## normal Al-O bond near the interface of a-Al$_{2}$O$_{3}$ on a-In$_{3}$GaZn$_{2}$O$_{8}$, 2.8 Å into the amorphous Al2O3 from interface 2, total charge 0, reaction: Al-O + H2O → Al-OH + H-O
r2SCAN + harmonic transition-state theory results
remark: one path at one site in one model; the bonds that change differ from those named; may include a change elsewhere in the stack; only H's modes are counted, with one too many at the saddle; no tunnelling; not checked against measurements
hydrogen/deuterium rate ratio of the forward reaction at 125 °C: 2.1
hydrogen/deuterium rate ratio of the forward reaction at 400 °C: 1.4

## oxygen vacancy near the a-HfO$_{2}$/a-In$_{3}$GaZn$_{2}$O$_{8}$ interface, 1.2 Å into the amorphous HfO2 from interface 2, total charge +2, reaction: H in the O vacancy + H on a nearby anion → the vacancy + H2
r2SCAN + harmonic transition-state theory results
remark: one path at one site in one model; an end point may not be fully relaxed; may include a change elsewhere in the stack; the reactants have a lower arrangement; only H's modes are counted; no tunnelling; not checked against measurements
hydrogen/deuterium rate ratio of the forward reaction at 125 °C: 2.6
hydrogen/deuterium rate ratio of the forward reaction at 400 °C: 1.9

## germanium dangling bond with two Ge neighbors and one O neighbor, near the interface between Ge(001) and Al$_{2}$O$_{3}$, 0.9 Å into the Ge from interface 1, the upper (001) face of Ge against Al2O3, total charge +1, reaction: Ge-H + H on an anion → bare Ge + H2
r2SCAN + harmonic transition-state theory results
remark: one path at one site in one model; only H's modes are counted; no tunnelling; not checked against measurements
hydrogen/deuterium rate ratio of the forward reaction at 125 °C: 3.9
hydrogen/deuterium rate ratio of the forward reaction at 400 °C: 2.4

## Si dangling bond back-bonded to three C atoms near the interface of SiO$_{2}$ on the polar faces of 4H-SiC (model 3), 0.6 Å into the 4H-SiC from interface 1, the Si face, (0001), of 4H-SiC against SiO2, total charge +1, reaction: Si-H + H on an anion → bare Si + H2
r2SCAN + harmonic transition-state theory results
remark: one path at one site in one model; the reactants have a lower arrangement; only H's modes are counted; no tunnelling; the same calculation in HSE06 missed its lab check
hydrogen/deuterium rate ratio of the forward reaction at 125 °C: 4.9
hydrogen/deuterium rate ratio of the forward reaction at 400 °C: 2.7

## oxygen vacancy near the a-Al$_{2}$O$_{3}$/β-Ga$_{2}$O$_{3}$($\bar{2}$01) interface, 3.1 Å into the amorphous Al2O3 from interface 1, total charge +1, reaction: H in the O vacancy → the vacancy + H on a nearby anion
r2SCAN + harmonic transition-state theory results
remark: one path at one site in one model; the reactants have a lower arrangement; only H's modes are counted, with one too many at the saddle; no tunnelling; not checked against measurements
hydrogen/deuterium rate ratio of the forward reaction at 125 °C: 0.6
hydrogen/deuterium rate ratio of the forward reaction at 400 °C: 0.8

## regular silicon-silicon bond near the interface of SiO$_{2}$ with (001) silicon (structural model 2), 1.9 Å into the Si from interface 1, total charge 0, reaction: Si-Si + H2 → Si-H + H-Si
r2SCAN + harmonic transition-state theory results
remark: one path at one site in one model; only H's modes are counted; no tunnelling; not checked against measurements
hydrogen/deuterium rate ratio of the forward reaction at 125 °C: 2.5
hydrogen/deuterium rate ratio of the forward reaction at 400 °C: 2.2
reverse-rate isotope ratio, H over D, at T = 125 °C: 2.8
reverse-rate isotope ratio, H over D, at T = 400 °C: 1.9

## near-interface Si dangling bond with three N back-bonds at Si$_{3}$N$_{4}$ on both polar faces of GaN, 1.0 Å into the amorphous Si3N4 from interface 2, the N face, (000-1), of GaN against Si3N4, total charge 0, reaction: Si-H + H2O → Si-OH + H2
r2SCAN + harmonic transition-state theory results
remark: one path at one site in one model; only H's modes are counted; no tunnelling; not checked against measurements
hydrogen/deuterium rate ratio of the forward reaction at 125 °C: 4.8
hydrogen/deuterium rate ratio of the forward reaction at 400 °C: 2.7
reverse-rate isotope ratio, H over D, at T = 125 °C: 2.3
reverse-rate isotope ratio, H over D, at T = 400 °C: 2.1

## SiO$_{2}$/Si$_{0.75}$Ge$_{0.25}$(001) strained to Si, Si dangling bond (backed by two Si and one Ge, a model of the Pb1 centre) near the interface, 1.0 Å into the Si0.75Ge0.25 from interface 1, total charge 0, reaction: Si• + H2O → Si-OH + H
r2SCAN + harmonic transition-state theory results
remark: one path at one site in one model; the released atom ends up bonded, not free; an end point may not be fully relaxed; only H's modes are counted; no tunnelling; not checked against measurements
hydrogen/deuterium rate ratio of the forward reaction at 125 °C: 4.6
hydrogen/deuterium rate ratio of the forward reaction at 400 °C: 2.6
reverse-rate isotope ratio, H over D, at T = 125 °C: 2.2
reverse-rate isotope ratio, H over D, at T = 400 °C: 1.7

## a Ge dangling bond (backed by two Si and one Ge) near the interface of SiO2 on relaxed Si0.5Ge0.5(001), 0.9 Å into the Si0.5Ge0.5 from interface 1, total charge 0, reaction: Ge• + H2O → Ge-OH + H
r2SCAN + harmonic transition-state theory results
remark: one path at one site in one model; the released atom ends up bonded, not free; only H's modes are counted; no tunnelling; not checked against measurements
hydrogen/deuterium rate ratio of the forward reaction at 125 °C: 6.8
hydrogen/deuterium rate ratio of the forward reaction at 400 °C: 3.2

## dangling bond on a Si atom with two Si-Ge bonds and one Si-O bond near the interface of a HfO$_{2}$/SiO$_{2}$ gate stack on Si$_{0.75}$Ge$_{0.25}$(001) pseudomorphically strained to Si, 0.4 Å into the Si0.75Ge0.25 from interface 4, the lower (001) face of Si0.75Ge0.25 against SiO2, total charge -1, reaction: Si-H + H in a bond of the channel → bare Si + H2
r2SCAN + harmonic transition-state theory results
remark: one path at one site in one model; the bonds that change differ from those named; an end point may not be fully relaxed; only H's modes are counted; no tunnelling; the same calculation in HSE06 missed its lab check
hydrogen/deuterium rate ratio of the forward reaction at 125 °C: 3.1
hydrogen/deuterium rate ratio of the forward reaction at 400 °C: 2.1

## Si dangling bond (backed by two O and one Ge) near the interface of SiO2 on Ge(001), 1.1 Å into the amorphous SiO2 from interface 2, total charge +1, reaction: Si-H + H in a bond of the channel → bare Si + H2
r2SCAN + harmonic transition-state theory results
remark: one path at one site in one model; the bonds that change differ from those named; more than one step, with one saddle converged; only H's modes are counted; no tunnelling; the same calculation in HSE06 missed its lab check
hydrogen/deuterium rate ratio of the forward reaction at 125 °C: 2.7
hydrogen/deuterium rate ratio of the forward reaction at 400 °C: 1.9
reverse-rate isotope ratio, H over D, at T = 125 °C: 3.4
reverse-rate isotope ratio, H over D, at T = 400 °C: 2.6

## nitrogen vacancy near the Si$_{3}$N$_{4}$/Si(001) interface, 2.1 Å into the amorphous Si3N4 from interface 1, total charge +2, reaction: H in the N vacancy → the vacancy + H on a nearby anion
r2SCAN + harmonic transition-state theory results
remark: one path at one site in one model; only H's modes are counted; no tunnelling; not checked against measurements
hydrogen/deuterium rate ratio of the forward reaction at 125 °C: 2.3
hydrogen/deuterium rate ratio of the forward reaction at 400 °C: 1.8